{"compound": "TiGeTe", "space_group": "P4/nmm", "method": "MACE-MPA-0 (machine-learned potential)", "E_form [eV atom⁻¹]": -0.6}